Computed values

DFT-r2SCAN gives a (010)-oriented orthorhombic Pt5In surface in Cmmm (film 6.0 angstroms in thickness) (remark: doubtful) a D(E) averaged from about 0.2 eV below to about 0.2 eV above E_F of 0.811 states/eV per atom.
HSE06+D3(BJ) predicts that a neutral In interstitial in InGaSSe in C2/m (24-atom cell, from the pure elements) (remark: doubtful: it includes the strain energy of another functional's geometry) has a defect formation enthalpy ΔH_f of 2.1 eV.
MACE-MPA-0 (machine-learned potential) predicts that tetragonal MoNi2 in I4/mmm has a softest optical mode frequency at q = 0 (negative if unstable) of 111.9 1/cm.
DFT-PBEsol predicts that Y5PtSe4 in Fmmm has a D(E) averaged from about 0.4 eV below to about 0.4 eV above E_F of 0.542 states/eV per atom.
MACE-MPA-0 (machine-learned potential) gives tetragonal Ga2SbS4 in I4/m a softest optical mode frequency at q = 0 (negative if unstable) of -33.64 1/cm.
MACE-MPA-0 (machine-learned potential) gives ZrNbSn in I4/mmm a cell volume per atom of 21 Å³ per atom.
DFT-r2SCAN gives P substituting for Se (site 1 of 3) in Cd4Hg2S3Se3 in Pmm2 (1 in 6) a unit-cell parameter a of 4.210 Å, a b lattice parameter of 4.208 Å, a unit cell dimension c of 18.28 Å, an average distance from the dopant site to its 4 nearest neighbors of 2.520 Å and an atomic volume change ΔΩ/Ω_0 of -1.078 %.
DFT-r2SCAN gives a gallium-on-cadmium substitution (site 2 of 4) in monoclinic Cd4GeSe6 in Cc (1/16 substitution) a unit-cell parameter a of 13.01 Å, a b lattice parameter of 7.471 Å, a unit cell dimension c of 13.01 Å, an average distance from the dopant site to its 4 nearest neighbors of 2.580 Å and an atomic volume change ΔΩ/Ω_0 of -0.469 %.
HSE06+BSE gives CaMgO4 in P21/c a lowest direct exciton binding energy of 2.907 eV, a lowest dipole-allowed exciton energy of 5.179 eV and a refractive index at 589 nm including excitonic effects of 1.800.
BEEF-vdW gives HfAgZn in P-62m a D(E) averaged from about 0.2 eV below to about 0.2 eV above E_F of 0.492 states/eV per atom.
r2SCAN+SOC predicts that Mo substituting for Nb (site 3 of 3) in Ta7Nb5 in Cmmm (1 in 10) (remark: doubtful: it includes the strain energy of another functional's geometry) has a substitution energy E_sub of -0.3 eV.
r2SCAN+D3(BJ) predicts that TaCr2S6 in P-31m (remark: doubtful: the cell and its end members may not have kept one structure) has an enthalpy of mixing ΔH_mix from the P-3m1 end members TaS2 and CrS2 of -253.5 meV atom⁻¹.
HISS predicts that a sheet of SnGeSTe in Pm (1 layer) has a calculated smallest direct gap of 1.443 eV and a hole eff. mass (directional harmonic avg.) of 0.151 m0.
DFT-PBEsol gives a hafnium-on-barium substitution in monoclinic BaAu3Si in C2/m (1/6 substitution) an average distance from the dopant site to its 16 nearest neighbors of 3.280 Å and an atomic volume change ΔΩ/Ω_0 of -1.192 %.
DFT-r2SCAN gives monoclinic Cd5HgO6 in C2/m a unit-cell parameter a of 5.806 Å, a b lattice parameter of 10.03 Å, a unit cell dimension c of 5.803 Å, a theoretical density of 8.965 g/cm3, an average nearest-neighbour interatomic distance of 2.331 Å and a β (conventional cell) of 109.7 deg.
DFT-PBEsol gives Al substituting for Zn in Ir2CoZn in Cm (1 in 9) a D(E) averaged from about 0.4 eV below to about 0.4 eV above E_F of 0.936 states/eV per atom, a spin polarization near E_F of -21.48 %, a total spin moment per cell of 19.32 μ_B and a maximum local spin moment of 1.742 μ_B.
DFT-HSE06 predicts that a (11-20)-oriented rhombohedral Ag5Al3 surface in R3m (film 4.4 angstroms in thickness) (remark: doubtful: the cells may differ in a second way, such as a distortion that only some of them made, so their differences needn't come from the stated change) has a WF of 4.3 eV.
DFT-r2SCAN predicts that orthorhombic Pd11Au4In9 in Cmmm has a D(E) averaged from about 0.4 eV below to about 0.4 eV above E_F of 0.336 states/eV per atom.
HISS+SOC gives a (11-20)-oriented rhombohedral KLaS2 surface in R-3m (film 12.7 angstroms in thickness) an electron affinity χ of 1.7 eV.
DFT-r2SCAN predicts that monoclinic Ir8Ni3 in C2/m has a D(E) averaged from about 0.4 eV below to about 0.4 eV above E_F of 1.151 states/eV per atom.
DFT-HSE06 gives a neutral Cr-on-P antisite in LaCrP2O8 in P-3 (36-atom cell, from the pure elements) (remark: doubtful: it includes the strain energy of another functional's geometry) a defect formation enthalpy ΔH_f of 4.0 eV.
DFT-r2SCAN gives a thin (100)-oriented layer of V4N3 (about 8 Å thick, with chromium in place of the outermost vanadium) (remark: doubtful) a D(E) averaged from about 0.2 eV below to about 0.2 eV above E_F of 0.492 states/eV per atom, a spin polarization near E_F of 2.99 % and a maximum local spin moment of 2.612 μ_B.
B3PW91 gives Ga3N2P in R3 a calculated largest spacing between adjacent energy levels near the Fermi level of 1.522 eV and a calculated HOMO-LUMO energy gap ΔE_HL of 1.522 eV.
HSEsol gives orthorhombic CaAu5Ga2 in Immm a D(E) averaged from about 0.4 eV below to about 0.4 eV above E_F of 0.330 states/eV per atom.